{"formula": "SrCa3Mg8", "sg": "P3m1", "xc": "DFT-PBEsol", "crystal density [g/cc]": 1.966, "mean nearest-neighbor separation [Å]": 3.257, "a [Å]": 6.250, "unit-cell parameter c [Å]": 10.04, "mean interatomic distance between strontium and its 16 nearest neighbouring atoms [Å]": 3.699, "mean interatomic distance between calcium and its 16 nearest neighbouring atoms [Å]": 3.678}
{"formula": "PbSiGe2", "sg": "R3m", "xc": "DFT-PBE", "average volume per atom [Å3/atom]": 27}